DFT results

When Ba7B4S13 (C2/c) is calculated with r2SCAN, the compression modulus is 35 GPa.